DFT results

crystal, space group, system, method, remark, result, experiment
KLiAu₂S₂, Amm2, "biaxial ε∥ = +0.8%, (001) plane", PET-MAD-S 1.6+D3(BJ) (machine-learned potential), -, lowest optical phonon frequency at Γ (imaginary shown as negative) -167.9 cm-1, -
boron arsenide (BAs), -, ultrathin sheet, LDA, -, lowest optical phonon frequency at Γ (imaginary shown as negative) 213.7 cm-1, -
Cd₂MgSSe₂, I-4m2, -, r2SCAN, -, lowest optical phonon frequency at Γ (imaginary shown as negative) 49.88 cm-1; mean high-frequency relative permittivity 5.276; isotropically averaged refractive index n(λ → ∞) 2.297, -
W₂V₃C₅, I-4m2, -, PET-MAD-S 1.6 (machine-learned potential), -, lowest optical phonon frequency at Γ (imaginary shown as negative) 74.08 cm-1, -
Nb₈C₃N₅, Pmmm, -, PET-MAD-S 1.6 (machine-learned potential), -, lowest optical phonon frequency at Γ (imaginary shown as negative) -82.71 cm-1, -
barium hexafluorogermanate (BaGeF₆), R-3m, "+2.4% biaxial strain in (0001), no Poisson relaxation", WC, -, lowest optical phonon frequency at Γ (imaginary shown as negative) 52.50 cm-1, -
silicon carbide (SiC), P6₃/mmc, -, LDA, -, lowest optical phonon frequency at Γ (imaginary shown as negative) 33.95 cm-1, -
α-lead(II) oxide, -, -, LDA, -, lowest optical phonon frequency at Γ (imaginary shown as negative) 91.04 cm-1, -
carbon (C), R-3, -, PBEsol, -, lowest optical phonon frequency at Γ (imaginary shown as negative) 720.5 cm-1, -
W2MoO9, P-3m1, -, PBE, -, lowest optical phonon frequency at Γ (imaginary shown as negative) -337.2 cm-1, -
NaPb, P4/mmm, -, PBE, -, lowest optical phonon frequency at Γ (imaginary shown as negative) 98.88 cm-1, -
barium zirconate (BaZrO₃), I4/mcm, "-1.5% strain along [001], no Poisson relaxation", SevenNet-0 (machine-learned potential), -, lowest optical phonon frequency at Γ (imaginary shown as negative) -50.05 cm-1, -
MgZn₃S₃Se, P3m1, -, PET-OMat-S (machine-learned potential), -, lowest optical phonon frequency at Γ (imaginary shown as negative) 44.34 cm-1, -
LaTiPt₂, Fm-3m, -, PBEsol, not the ground state, lowest optical phonon frequency at Γ (imaginary shown as negative) 35.79 cm-1, -
ScInN2, R-3m, -, WC, -, lowest optical phonon frequency at Γ (imaginary shown as negative) 134.0 cm-1, -
ordered Mg₀.₂₅Zn₀.₇₅S, P3m1, "biaxial ε∥ = +1.5%, (0001) plane", PET-OMat-S (machine-learned potential), -, lowest optical phonon frequency at Γ (imaginary shown as negative) 54.06 cm-1, -
CsTlIBr, P4/mmm, -, PBE, -, lowest optical phonon frequency at Γ (imaginary shown as negative) -42.89 cm-1; mean high-frequency relative permittivity 3.525, -
NbRu2Al, P4/mmm, +6.75% shear strain between [110] and [001], revPBE, -, lowest optical phonon frequency at Γ (imaginary shown as negative) 153.0 cm-1, -
NiCuAl₂, P4/mmm, "biaxial ε∥ = +1.2%, (001) plane", MACE-MPA-0 (machine-learned potential), -, lowest optical phonon frequency at Γ (imaginary shown as negative) 133.7 cm-1, -
MgTi₂O₄, I4/mmm, -, SevenNet-0 (machine-learned potential), -, lowest optical phonon frequency at Γ (imaginary shown as negative) -234.2 cm-1, -
CuAl₃, C2/m, +2.4% [100] uniaxial strain, PBEsol, -, lowest optical phonon frequency at Γ (imaginary shown as negative) 88.91 cm-1, -
ZrTaC₂, R-3m, -, PET-OMAD-S (machine-learned potential), -, lowest optical phonon frequency at Γ (imaginary shown as negative) 149.6 cm-1, -
1T-TiSe2, P-3m1, at 6 GPa, optB88-vdW, -, lowest optical phonon frequency at Γ (imaginary shown as negative) 146.9 cm-1, -
wurtzite ZnS, P63mc, -, PBE, -, lowest optical phonon frequency at Γ (imaginary shown as negative) 66.95 cm-1; mean high-frequency relative permittivity 5.846, "ZnS (zinc blende, F-43m): electronic permittivity = 5.1"